Compound & Symmetry & System & Method & Remark & Result \\
\hline
HfO2/nitrided-SiO2 gate stack on Si(001) & - & Si atom (bonded to 1 H at 1.48 Å and 3 Si at 2.36 to 2.41 Å; 0.5 Å into the Si from the Si/SiO2 interface at the channel's lower face) in a stack & HSE06 ΔSCF & atoms' shifts narrowly missed their lab check; one small model of the interface; the frozen core made Si's shifts 12% too large in test molecules & Si 2p chemical shift from the average binding energy in the bulk-like region of the elemental Si 0.19 eV \\
4H-SiC & P63mc & Mo on Si's site, 4H polytype, charge +2, on the Si site with 4 C at 1.89 to 1.90 Å, atom: Si with 4 C at 1.87 to 1.94 Å, 3.1 Å from the defect & PBEsol ΔSCF on r2SCAN geometries & such values missed their lab check; the frozen core may make Si's shifts 10 to 20% too large & Si 2p BE shift referenced to the same crystallographic site in the pristine host 0.89 eV; Si 2p core-level shift with respect to the site-averaged pristine bulk value 0.87 eV \\